Formula, Symmetry, Functional, Result
TaK3Po2Se2, Fmm2, r²SCAN+rVV10, electron DOS mass m_de 1.2 m_0; effective conduction band density of states (300 K) 3.3e+19 cm^-3; gap to the next-higher conduction band 0.13 eV; m_h 0.71 m_0; m_h* (DOS) 0.89 m_0; valence band effective density of states N_v at room temperature 2.1e+19 cm^-3
TiAl2MgO6, R3, DFT-r2SCAN, electron DOS mass m_de 22 m_0; effective conduction band density of states (300 K) 2.7e+21 cm^-3; gap to the next-higher conduction band 0.03 eV; m_h 3.4 m_0; m_h* (DOS) 5.3 m_0; valence band effective density of states N_v at room temperature 3.1e+20 cm^-3
CrPdLiO4, Imma, r²SCAN+U, electron DOS mass m_de 2.5 m_0; effective conduction band density of states (300 K) 1e+20 cm^-3; energy offset of the next same-spin conduction band 0.00 eV; m_h 4.0 m_0; m_h* (DOS) 8.7 m_0; valence band effective density of states N_v at room temperature 6.5e+20 cm^-3
CdH2SeBr2, Cmc2_1, r²SCAN+rVV10, electron DOS mass m_de 0.34 m_0; effective conduction band density of states (300 K) 5e+18 cm^-3; gap to the next-higher conduction band 0.71 eV; m_h 1.9 m_0; m_h* (DOS) 3.6 m_0; valence band effective density of states N_v at room temperature 1.7e+20 cm^-3
Rb3Bi2PuS6, C2/m, r²SCAN+rVV10, electron DOS mass m_de 8.7 m_0; effective conduction band density of states (300 K) 6.5e+20 cm^-3; energy offset of the next same-spin conduction band 0.00 eV; m_h* (DOS) 19 m_0; valence band effective density of states N_v at room temperature 2.1e+21 cm^-3; valence-band separation E_v1 − E_v2 within the VBM spin channel 0.19 eV
ScRb3S3, C2/m, r²SCAN+rVV10, electron DOS mass m_de 2.4 m_0; effective conduction band density of states (300 K) 9.6e+19 cm^-3; gap to the next-higher conduction band 0.64 eV; m_h 11 m_0; m_h* (DOS) 8.9 m_0; valence band effective density of states N_v at room temperature 6.7e+20 cm^-3
ZnTa2O6, P321, DFT-r2SCAN, electron DOS mass m_de 4.3 m_0; effective conduction band density of states (300 K) 2.2e+20 cm^-3; gap to the next-higher conduction band 0.17 eV; m_h 2.6 m_0; m_h* (DOS) 3.4 m_0; valence band effective density of states N_v at room temperature 1.6e+20 cm^-3
ScSbO4, Cmmm, DFT-r2SCAN, electron DOS mass m_de 0.38 m_0; effective conduction band density of states (300 K) 6e+18 cm^-3; gap to the next-higher conduction band 2.87 eV; m_h 1.8 m_0; m_h* (DOS) 1.8 m_0; valence band effective density of states N_v at room temperature 5.8e+19 cm^-3
NpCl4F, I4/m, r²SCAN+rVV10, electron DOS mass m_de 17 m_0; effective conduction band density of states (300 K) 1.8e+21 cm^-3; energy offset of the next same-spin conduction band 0.12 eV; m_h 31 m_0; m_h* (DOS) 17 m_0; valence band effective density of states N_v at room temperature 1.7e+21 cm^-3
Pu2Na2O7, C2/m, DFT-r2SCAN, electron DOS mass m_de 3.2 m_0; effective conduction band density of states (300 K) 1.5e+20 cm^-3; energy offset of the next same-spin conduction band 0.09 eV; energy separation to the opposite-spin conduction band minimum 0.44 eV; m_h 3.8 m_0; m_h* (DOS) 4.0 m_0
Pb2IO7P, P2_1/c, DFT-r2SCAN, electron DOS mass m_de 2.6 m_0; effective conduction band density of states (300 K) 1.1e+20 cm^-3; gap to the next-higher conduction band 0.00 eV; m_h 4.2 m_0; m_h* (DOS) 8.7 m_0; valence band effective density of states N_v at room temperature 6.4e+20 cm^-3
AmO2F2, R-3m, r²SCAN+rVV10, electron DOS mass m_de 16 m_0; effective conduction band density of states (300 K) 1.6e+21 cm^-3; energy offset of the next same-spin conduction band 0.70 eV; m_h 17 m_0; m_h* (DOS) 23 m_0; valence band effective density of states N_v at room temperature 2.7e+21 cm^-3